1. Ba₂Os₂O₇ [No. 227]: r²SCAN density 8.267 g/cm³, mean nearest-neighbour (NN) spacing 2.084 Å, length of lattice vector a 10.72 Å, average of the 6 shortest interatomic distances from the Os site 1.996 Å
2. Cu₂MgCl₄ [No. 5]: GGA-PBEsol density 3.237 g/cm³, mean nearest-neighbour (NN) spacing 2.302 Å
3. CuAg₆Bi₂ [No. 189]: r²SCAN density 10.24 g/cm³, mean nearest-neighbour (NN) spacing 2.747 Å, length of lattice vector a 8.056 Å, cell length c 3.256 Å, average of the 9 shortest interatomic distances from the Bi site 3.102 Å
4. ordered SnZnTe₀.₇₅Se₁.₂₅ [No. 35], Cmm2 order with 42% unlike pairs: r²SCAN+rVV10 density 5.545 g/cm³, mean nearest-neighbour (NN) spacing 2.683 Å, length of lattice vector a 8.597 Å, cell length b 8.702 Å, cell length c 12.12 Å
5. MoGa₁₂ [No. 204]: GGA-PBEsol density 7.167 g/cm³, mean nearest-neighbour (NN) spacing 2.747 Å, length of lattice vector a 7.560 Å, average of the 12 shortest interatomic distances from the Mo site 2.747 Å
6. BaTaO3 [Pm-3m]: r²SCAN density 8.852 g/cm³, mean nearest-neighbour (NN) spacing 2.217 Å, length of lattice vector a 4.096 Å, average of the 12 shortest interatomic distances from the Ba site 2.896 Å
7. NdCuSn3 [I4mm]: GGA-PBEsol (remark: not the ground state) density 7.761 g/cm³, mean nearest-neighbour (NN) spacing 2.715 Å, length of lattice vector a 4.832 Å, cell length c 10.33 Å, average Sn-site bond length (first coordination sphere) 3.053 Å
8. YAl₂Hf₃C₅N [No. 1]: r²SCAN density 8.125 g/cm³, mean nearest-neighbour (NN) spacing 2.097 Å, length of lattice vector a 5.643 Å, cell length b 5.723 Å, cell length c 5.933 Å, average of the 6 shortest interatomic distances from the Al site 2.409 Å
9. Pt₇Pb [No. 225], -2% biaxial strain in the (110) plane: r²SCAN density 20.21 g/cm³, mean nearest-neighbour (NN) spacing 2.786 Å, shortest center-to-vertex distance in the Pt coordination polyhedron 2.786 Å, distance from Pt to its farthest first-shell neighbor 2.943 Å, strain perpendicular to the (110) plane 3.534 %
10. indium [No. 71]: GGA-PBEsol density 7.430 g/cm³, mean nearest-neighbour (NN) spacing 3.138 Å, length of lattice vector a 3.138 Å, cell length b 3.248 Å, cell length c 5.036 Å, average of the 6 shortest interatomic distances from the In site 3.256 Å [lab value: In (I4/mmm): density 7.286 g/cm³ (298 K)]
11. Al₅CuSe₆S₂ [No. 160]: r²SCAN density 4.365 g/cm³, mean nearest-neighbour (NN) spacing 2.377 Å, length of lattice vector a 7.348 Å, cell length c 17.97 Å, average Al-site bond length (first coordination sphere) 2.509 Å
12. KGdO₂ [No. 166]: GGA-PBEsol density 5.807 g/cm³, mean nearest-neighbour (NN) spacing 2.444 Å, length of lattice vector a 3.497 Å, cell length c 18.50 Å, average of the 6 shortest interatomic distances from the Gd site 2.330 Å [lab value: density 5.73 g/cm³ (α-NaFeO2 type, X-ray density), a = 3.51, c = 18.62 Å (α-NaFeO2 type, X-ray powder diffraction)]
13. ordered TiS₁.₅Se₀.₅ [No. 156]: r²SCAN+D3(BJ) density 3.838 g/cm³, mean nearest-neighbour (NN) spacing 2.455 Å, length of lattice vector a 3.369 Å, cell length c 11.92 Å, average of the 6 shortest interatomic distances from the Ti site 2.468 Å
14. C4H6AuF6N2P [Pa-3], +1% uniaxial strain along [110]: rVV10 density 3.062 g/cm³, mean nearest-neighbour (NN) spacing 1.346 Å, shortest center-to-vertex distance in the P coordination polyhedron 1.648 Å, distance from P to its farthest first-shell neighbor 1.648 Å, average strain perpendicular to the loading direction -0.268 %
15. Ce₂Ag₂O₂TeS [No. 74]: GGA-PBEsol density 7.587 g/cm³, mean nearest-neighbour (NN) spacing 2.540 Å, length of lattice vector a 5.654 Å, cell length b 5.696 Å, cell length c 18.69 Å, average of the 7 shortest interatomic distances from the Ag site 2.787 Å
16. IrAgCu₂ [No. 10]: GGA-PBEsol density 13.12 g/cm³, mean nearest-neighbour (NN) spacing 2.641 Å, length of lattice vector a 4.573 Å, cell length b 2.644 Å, cell length c 4.791 Å, lattice parameter β (conventional cell) 111.0 degrees
17. Ta2Si6C7Ge [R3m]: r²SCAN density 5.802 g/cm³, mean nearest-neighbour (NN) spacing 1.944 Å, length of lattice vector a 3.206 Å, cell length c 66.30 Å, average of the 4 shortest interatomic distances from the Ta site 2.075 Å
18. RuCoGe2Si2 [R-3m]: r²SCAN density 6.866 g/cm³, mean nearest-neighbour (NN) spacing 2.351 Å, length of lattice vector a 3.788 Å, cell length c 21.11 Å, average of the 8 shortest interatomic distances from the Co site 2.331 Å
19. Pb₇SnTe₈ [No. 225]: r²SCAN density 7.770 g/cm³, mean nearest-neighbour (NN) spacing 3.245 Å, length of lattice vector a 13.03 Å, average of the 6 shortest interatomic distances from the Te site 3.258 Å
20. ordered Hg₀.₅Cd₀.₅Te [No. 160]: r²SCAN density 6.661 g/cm³, mean nearest-neighbour (NN) spacing 2.842 Å, length of lattice vector a 4.647 Å, cell length c 22.72 Å, average of the 4 shortest interatomic distances from the Hg site 2.847 Å
21. PdNi₂Si₂ [No. 139]: r²SCAN density 7.166 g/cm³, mean nearest-neighbour (NN) spacing 2.368 Å, length of lattice vector a 3.594 Å, cell length c 10.04 Å, average of the 8 shortest interatomic distances from the Pd site 2.783 Å
22. BaCdMnZn₂As₂O₂ [No. 107]: r²SCAN density 6.400 g/cm³, mean nearest-neighbour (NN) spacing 2.404 Å, length of lattice vector a 4.072 Å, cell length c 19.32 Å, average of the 4 shortest interatomic distances from the Cd site 2.604 Å
23. AgScF4 [P4/mmm]: HSE density 4.895 g/cm³, mean nearest-neighbour (NN) spacing 2.225 Å, length of lattice vector a 3.609 Å, cell length c 5.959 Å, average of the 8 shortest interatomic distances from the Sc site 2.161 Å
24. MnCr₆Al₅ [No. 65]: GGA-PBEsol (remark: doubtful) density 5.296 g/cm³, mean nearest-neighbour (NN) spacing 2.549 Å, length of lattice vector a 4.202 Å, cell length b 12.62 Å, cell length c 5.937 Å, average of the 14 shortest interatomic distances from the Cr site 2.744 Å
25. molybdenum trioxide [No. 191]: r²SCAN density 5.647 g/cm³, mean nearest-neighbour (NN) spacing 1.981 Å, length of lattice vector a 3.606 Å, cell length c 3.758 Å, average of the 8 shortest interatomic distances from the Mo site 2.031 Å [lab value: MoO3 (Pnma): density 4.7 g/cm³ (given as relative density)]
26. Zr₂NbMn₂ [No. 71]: GGA-PBEsol density 7.639 g/cm³, mean nearest-neighbour (NN) spacing 2.476 Å, length of lattice vector a 3.736 Å, cell length b 5.215 Å, cell length c 8.596 Å, average of the 3 shortest interatomic distances from the Mn site 2.335 Å
27. Ir7Hg [Fm-3m]: r²SCAN density 21.48 g/cm³, mean nearest-neighbour (NN) spacing 2.765 Å, length of lattice vector a 7.820 Å, average of the 12 shortest interatomic distances from the Hg site 2.765 Å
28. Co₂PdGeSi₂ [No. 123]: GGA-PBEsol density 8.075 g/cm³, mean nearest-neighbour (NN) spacing 2.435 Å, length of lattice vector a 2.783 Å, cell length c 9.373 Å, average of the 8 shortest interatomic distances from the Pd site 2.638 Å
29. CaHfCl₆ [No. 148]: HSE density 3.205 g/cm³, mean nearest-neighbour (NN) spacing 2.486 Å, length of lattice vector a 6.571 Å, cell length c 17.93 Å, average of the 6 shortest interatomic distances from the Hf site 2.446 Å
30. CeCoNiSb₂ [No. 129]: GGA-PBEsol density 8.927 g/cm³, mean nearest-neighbour (NN) spacing 2.618 Å, length of lattice vector a 4.386 Å, cell length c 9.691 Å, average Sb-site bond length (first coordination sphere) 2.495 Å
31. BaInSiF [No. 129]: r²SCAN density 5.207 g/cm³, mean nearest-neighbour (NN) spacing 2.717 Å, length of lattice vector a 4.435 Å, cell length c 9.701 Å, average of the 4 shortest interatomic distances from the In site 2.780 Å
32. Tl4SeS [R-3m]: GGA-PBEsol density 8.502 g/cm³, mean nearest-neighbour (NN) spacing 2.945 Å, length of lattice vector a 4.234 Å, cell length c 70.09 Å, average Tl-site bond length (first coordination sphere) 3.202 Å